DFT results

crystal	symmetry	functional	result
Sr$_{2}$MgIn	P4/mmm	r²SCAN	interband ε2 (3 eV) 5.3; interband ε2 (5 eV) 2.2
Rb$_{2}$SiTe$_{3}$	C2/m	r²SCAN+rVV10	mean Bader basin volume (Rb) 31.2 Å³; mean Bader basin volume (Si) 16.2 Å³; mean Bader basin volume (Te) 54.2 Å³
Mg$_{2}$Rh$_{3}$Ga	Cmmm	r²SCAN	plasma frequency 6.00 eV; rms Fermi velocity 7.47 ×10⁵ m/s; resistivity times mean free path 10.4 ×10⁻¹⁶ Ω m²; lowest plasma frequency 5.81 eV; highest plasma frequency 6.32 eV; resistivity times mean free path along best axis 9.10 ×10⁻¹⁶ Ω m²
La3IrPt2	C2/m	r²SCAN	nearest neighbours (Ir–Pt) 2.85 Å; nearest neighbours (La–Ir) 2.94 Å
Ba$_{3}$In$_{2}$O$_{4}$S$_{2}$	I4/mmm	HSE06	calculated least direct gap 1.29 eV; calculated band gap with spin-orbit coupling 1.23 eV
Hg$_{3}$HfSe$_{2}$F$_{6}$	P-3m1	r²SCAN	electrons per atom (filled shells, F 2p) 5.6; band centre from the valence band top (filled shells, F 2p) -2.41 eV
ScZr$_{4}$Se$_{8}$	R-3m	r²SCAN	unscreened plasma energy of free electrons 3.39 eV; least unscreened plasma energy over polarisations 2.28 eV; lowest plasmon 1.27 eV; width of clear window above plasmon 0.00 eV; sunlight absorbed by an opaque piece 64 %; daylight through a 10 nm film 40 %
CsCr$_{3}$S$_{3}$	P6$_{3}$/m	r²SCAN	magnetic moment 0.00 μB/atom
Ca2MnPt3Ga4	P-4m2	r²SCAN	electrons per atom (filled shells, Mn 3d) 5.5; band centre from the Fermi level (filled shells, Mn 3d) -3.20 eV; electrons per atom (filled shells, Pt 5d) 9.1; band centre from the Fermi level (filled shells, Pt 5d) -3.65 eV; electrons per atom (filled shells, Ga 4s) 1.3; band centre from the Fermi level (filled shells, Ga 4s) -6.74 eV
Y(HF)(BF$_{4}$)$_{2}$F	P2$_{1}$/m	r²SCAN	mean Bader charge (Y) 2.49 e; mean Bader charge (B) 2.53 e; mean Bader charge (H) 0.77 e; mean Bader charge (F) -0.83 e
KH	Fm-3m	r²SCAN + spin-orbit coupling	valence spin splitting 0.00 meV; valence spin splitting coefficient α 0.00 eV Å; conduction spin splitting 0.00 meV; conduction spin splitting coefficient α 0.00 eV Å
BaMgAu$_{4}$Ga$_{2}$	R-3m	r²SCAN	mean Bader basin volume (Ba) 27.2 Å³; mean Bader basin volume (Mg) 5.3 Å³; mean Bader basin volume (Au) 26.2 Å³; mean Bader basin volume (Ga) 16.6 Å³
Ca$_{2}$CuTaO$_{6}$	P2$_{1}$/m	r²SCAN	colour CIELAB (L*) 54; colour CIELAB (a*) -1; colour CIELAB (b*) 18; colour CIELAB (C*) 18
Ti$_{2}$AlSn	I-4m2	r²SCAN	reflectance (450 nm) 47 %; reflectance (550 nm) 50 %; reflectance (633 nm) 53 %; reflectance (650 nm) 53 %
Y6CuTe5	C2/m	r²SCAN+rVV10	colour CIELAB (L*) 57; colour CIELAB (a*) 3; colour CIELAB (b*) -1; colour CIELAB (C*) 3
Ta$_{2}$PtSe$_{7}$	C2/m	r²SCAN+rVV10	states at the Fermi level per eV per atom of its element (Pt 5d) 0.043; states at the Fermi level per eV per atom of its element (Ta 5d) 0.25; states at the Fermi level per eV per atom of its element (Se 4p) 0.062
ZrRh$_{4}$Zn$_{2}$Si	P4/mmm	r²SCAN	interband ε2 (3 eV) 18; interband ε2 (5 eV) 11
La$_{2}$MgNbO$_{6}$	P2$_{1}$/c	r²SCAN	site moments (La) 0.03 μB; site moments (Nb) 0.39 μB
Ti2SnN	R3m	r²SCAN	unscreened plasma energy of free electrons 4.53 eV; least unscreened plasma energy over polarisations 2.66 eV; lowest plasmon 15.44 eV; sunlight absorbed by an opaque piece 44 %; daylight through a 10 nm film 24 %; width of hyperbolic range 0.00 eV
Ba$_{2}$LaSnSe$_{5}$	Cmc2$_{1}$	HSE06	calculated band gap with spin-orbit coupling 0.00 eV
C$_{9}$H$_{14}$O$_{4}$S	P-1	r²SCAN+rVV10	elastic constant (C44) 10.0 GPa; elastic constant (C55) 7.5 GPa; elastic constant (C66) 6.4 GPa; elastic constant (C14) 2.0 GPa; elastic constant (C15) -0.5 GPa; elastic constant (C16) 1.5 GPa
BiCrHfO6	P42nm	r²SCAN + spin-orbit coupling	orbital moments (spins along c, Cr) -0.031 μB; orbital moments (spins along a, Cr) -0.035 μB
CsKSnI4	I4mm	r²SCAN+rVV10	electron effective mass 0.22 m_e
ScZn$_{2}$Ga	Cmcm	r²SCAN	mean Bader charge (Sc) 1.53 e; mean Bader charge (Zn) -0.38 e; mean Bader charge (Ga) -0.76 e